Calculated properties

formula  symmetry  system  functional  remark  result
La$_{2}$OsRhSi$_{4}$  Amm2  +2% [100] uniaxial strain  BLYP  -  mean density of states in a window of roughly ±0.2 eV centred on E$_{F}$ 0.454 states/eV per atom
Ca$_{2}$ZnSb$_{2}$  C2/m  -  vdW-DF-C09  -  mean density of states in a window of roughly ±0.2 eV centred on E$_{F}$ 0.123 states/eV per atom
Zr$_{2}$Te  P6$_{3}$/mmc  keeping the Ti$_{2}$Te lattice  HSE06 hybrid DFT  -  mean density of states in a window of roughly ±0.2 eV centred on E$_{F}$ 0.260 states/eV per atom; Voigt–Reuss–Hill shear modulus 65.03 GPa; Young's modulus E in the Hill approximation 176.6 GPa; elastic modulus C$_{11}$ 239.9 GPa; elastic modulus C$_{12}$ 165.3 GPa; elastic modulus C$_{13}$ 182.4 GPa
TiMnRh$_{2}$  P4/mmm  -  DFT-LDA  not the ground state; doubtful: it relaxed to a cell whose proportions differ from the given one's by over 8%  mean density of states in a window of roughly ±0.2 eV centred on E$_{F}$ 1.014 states/eV per atom; average Fermi velocity 3.706 10⁵ m/s; spin polarisation near the Fermi level -31.52 %; maximum atom-resolved spin moment 2.550 Bohr magnetons; MCA energy (positive for easy-axis anisotropy) -0.057 meV atom⁻¹; E$_{MCA}$/V (easy axis positive) -0.694 MJ/m³
krypton difluoride  Fm$\bar{3}$m  -  optB88-vdW  -  mean density of states in a window of roughly ±0.2 eV centred on E$_{F}$ 3.081 states/eV per atom; average Fermi velocity 0.897 10⁵ m/s
Ta$_{2}$Ru$_{4}$NiPt  P4/mmm  -  HSE06 hybrid DFT  -  mean density of states in a window of roughly ±0.2 eV centred on E$_{F}$ 0.439 states/eV per atom
Nb$_{3}$Se$_{2}$  I4/mmm  -  DFT-LDA  -  mean density of states in a window of roughly ±0.2 eV centred on E$_{F}$ 0.440 states/eV per atom
TaMo$_{7}$  P4/mmm  -2.4% [110] uniaxial strain  DFT-LDA  doubtful  mean density of states in a window of roughly ±0.2 eV centred on E$_{F}$ 0.512 states/eV per atom
CoNi$_{2}$Li  P4/mmm  -  MS2  -  mean density of states in a window of roughly ±0.2 eV centred on E$_{F}$ 0.788 states/eV per atom; average Fermi velocity 3.184 10⁵ m/s; spin polarisation near the Fermi level -65.70 %; maximum atom-resolved spin moment 1.866 Bohr magnetons
Nb$_{2}$MoGe$_{2}$  P4/mbm  -  DFT (PBEsol)  -  mean density of states in a window of roughly ±0.2 eV centred on E$_{F}$ 0.637 states/eV per atom; Voigt–Reuss–Hill shear modulus 104.5 GPa; Young's modulus E in the Hill approximation 267.4 GPa; elastic modulus C$_{11}$ 331.8 GPa; elastic modulus C$_{12}$ 154.1 GPa; elastic modulus C$_{13}$ 145.3 GPa
Mn$_{5}$Si$_{2}$Al  I4/mmm  -  HSE06 hybrid DFT  doubtful: it relaxed to a cell whose proportions differ from the given one's by over 8%  mean density of states in a window of roughly ±0.2 eV centred on E$_{F}$ 0.317 states/eV per atom; spin polarisation near the Fermi level -32.19 %; maximum atom-resolved spin moment 4.041 Bohr magnetons
Ba$_{6}$MgAg  I4/mmm  -  DFT (PBEsol)  -  mean density of states in a window of roughly ±0.2 eV centred on E$_{F}$ 1.312 states/eV per atom; Voigt–Reuss–Hill shear modulus 8.53 GPa; Young's modulus E in the Hill approximation 20.87 GPa; elastic modulus C$_{11}$ 22.88 GPa; elastic modulus C$_{12}$ 9.01 GPa; elastic modulus C$_{13}$ 7.50 GPa